Calculated properties

The Au_Si defect in beta1-trinickel silicide (1/8 substitution) was studied in DFT-PBEsol, where its energy of substitution equals 3.10 eV.
Co substituting for Zr (3-fold site) in hexagonal ZrO (space group P-62m) (1 in 18) was studied in r2SCAN+rVV10, where its energy of substitution equals 4.96 eV.
The Ir_Ge defect in hexagonal Mn₃Ge (1/6 substitution) was studied in PET-OMat-S (machine-learned potential), where its energy of substitution equals -0.08 eV.
Within DFT-r2SCAN, the Br_I defect (site 1 of 2) in Tl₂ScKI₆ (space group No. 146) (1/18 substitution) is found to have an energy of substitution of -0.58 eV.
Within r2SCAN+rVV10, Au substituting for Al in Nb2AlC MAX phase (space group P63/mmc) (1 in 8) (remark: doubtful) is found to have an energy of substitution of 0.82 eV.
Within DFT-r2SCAN, the Bi_Hf defect in PtHfSr₂O₆ (space group No. 12) (1/4 substitution) (remark: doubtful) is found to have an energy of substitution of 9.18 eV.
The Sb_P defect (next to 1 Nb and 5 Ta) in ordered Ta₀.₅Nb₀.₅P (space group No. 7) (1/16 substitution) was studied in DFT-r2SCAN, where its energy of substitution equals 2.87 eV.
The Sb_Te defect in ordered HfS₁.₇₅Te₀.₂₅ (space group No. 6) (1/4 substitution) was studied in PET-MAD-S 1.6 (machine-learned potential) (remark: doubtful: it includes the strain energy of another functional's geometry), where its energy of substitution equals 1.62 eV.
Within DFT-HSE06, the Ge_Ga defect (6-fold site) in AlGa₈Ni₆ (space group No. 148) (1/16 substitution) is found to have an energy of substitution of 0.38 eV.
The Ba_Sr defect in Ga₂Ca₂Sr (space group No. 139) (1/5 substitution) was studied in DFT-r2SCAN, where its energy of substitution equals -0.02 eV.
Within MACE-MPA-0 (machine-learned potential), the Sb_Sn defect (next to 5 S and 1 Te) in ordered SnS₁.₅Se₀.₂₅Te₀.₂₅ (space group No. 8) (1/8 substitution) is found to have an energy of substitution of 0.72 eV.
The Al_Sn defect (next to 3 S and 3 Se) in ordered HfSnS₂.₅Se₁.₅ (space group No. 156) (1/6 substitution) was studied in vdW-DF-C09 (remark: doubtful: it includes the strain energy of another functional's geometry), where its energy of substitution equals -0.97 eV.
The S_Sb defect (site 6 of 8) in ordered In₀.₇₅Ga₀.₂₅Sb (space group No. 8) (1/24 substitution) was studied in vdW-DF2 (remark: doubtful: it includes the strain energy of another functional's geometry), where its energy of substitution equals -0.84 eV.
The Bi_Ca defect in Ca₂SrAs₂ (space group No. 164) (1/12 substitution) was studied in optB88-vdW (remark: doubtful: it includes the strain energy of another functional's geometry), where its energy of substitution equals 2.54 eV.
Within PET-MAD-S 1.6 (machine-learned potential), the Sn_Ge defect in Nb₂Zr₃Ge₃ (space group No. 193) (1/12 substitution) is found to have an energy of substitution of 0.95 eV.
Within DFT-r2SCAN, As substituting for O (site 1 of 4) in Zn2SiO4-V (space group Imma) (1 in 16) is found to have an energy of substitution of 7.68 eV.
Within PET-OMat-S (machine-learned potential), Ga substituting for Al (site 3 of 3) in HfNi4Al3 (space group P4/mmm) (1 in 12) is found to have an energy of substitution of 0.57 eV.
Within r2SCAN+rVV10, the N_O defect (2-fold site) in V₅Ba₅O₁₄ (space group No. 164) (1/14 substitution) is found to have an energy of substitution of 3.00 eV.
The Sn_Ga defect (9-fold site) in Ga₄Ag₆Ca (space group No. 187) (1/12 substitution) was studied in DFT-PBEsol, where its energy of substitution equals 0.35 eV.
Within DFT-PBEsol, the Ni_Pd defect (site 4 of 4) in In₂Pd₉Y (space group No. 123) (1/18 substitution) is found to have an energy of substitution of 0.80 eV.
Within DFT-r2SCAN, the Ta_Sc defect in full-Heusler SnPd₂Sc (1/8 substitution) is found to have an energy of substitution of 2.22 eV.
Within DFT-r2SCAN, Pb substituting for Si in TcSi (space group P213) (1 in 16) is found to have an energy of substitution of 3.66 eV.
Bi substituting for S in 2H-NbS2 (space group P63/mmc) (1 in 16) was studied in DFT-HSE06 (remark: doubtful: it includes the strain energy of another functional's geometry), where its energy of substitution equals 1.61 eV.
The Pb_In defect (site 3 of 3) in AlIn₄Mg₃Ba₂ (space group No. 115) (1/16 substitution) was studied in DFT-PBEsol, where its energy of substitution equals -0.13 eV.
Within r2SCAN+D3(BJ), the Cu_Zn defect in ZnMgSr (space group No. 187) (1/12 substitution) (remark: doubtful) is found to have an energy of substitution of 0.53 eV.
Within DFT-r2SCAN, the Mn_Ni defect (next to 4 Ir and 8 Ni) in Ni₂RhIr (space group No. 99) (1/16 substitution) (remark: doubtful) is found to have an energy of substitution of -0.90 eV.
Within DFT-PBEsol, Al substituting for Ge (site 2 of 3) in TiGe3O8 (space group Pmmm) (1 in 9) is found to have an energy of substitution of -1.83 eV.
The Zn_Au defect (site 1 of 3) in Au₄Ca₃ (space group No. 148) (1/16 substitution) was studied in PET-OMAD-S (machine-learned potential), where its energy of substitution equals 0.96 eV.
Within r2SCAN+D3(BJ)+SOC, the Ge_Sb defect (site 5 of 5) in In₇P₂Sb₅ (space group No. 1) (1/10 substitution) (remark: doubtful: it includes the strain energy of another functional's geometry) is found to have an energy of substitution of 0.76 eV.
The Co_B defect in Tl₃BS₃ (space group No. 11) (1/4 substitution) was studied in DFT-r2SCAN (remark: doubtful: it includes the strain energy of another functional's geometry), where its energy of substitution equals 1.41 eV.
Within DFT (LDA), the S_As defect in B₄P₂AsSb (space group No. 8) (1/4 substitution) (remark: doubtful: it includes the strain energy of another functional's geometry) is found to have an energy of substitution of 0.89 eV.
The Bi_Ta defect (7-fold site) in Ta₃B₄ (space group No. 71) (1/15 substitution) was studied in DFT-PBEsol, where its energy of substitution equals 7.42 eV.